First-principles data

[DFT-HSE06] Ti5WZn2 (I4/mmm), (100) surface, 11.3 Å film (remark: doubtful: it includes the strain energy of another functional's geometry): surface energy per unit area = 2.2 J/m^2
[DFT-r2SCAN] Ag2SiAs2 (I-42d), (110) surface plane, 12.0 Å film: surface energy per unit area = 0.5 J/m^2
[DFT-PBEsol] CoCu3In6 (P3m1), (11-20) surface, 4.5 Å film: surface energy per unit area = 0.8 J/m^2
[rigid-ion Morse (force field)] CaO (burnt lime) (P63/mmc), (10-11) surface plane, 8.3 Å film: surface energy per unit area = 1.2 J/m^2; vs experimental value: CaO (Fm-3m): mean surface energy 1.31 J/m² (296 K, total surface energy, heat of solution)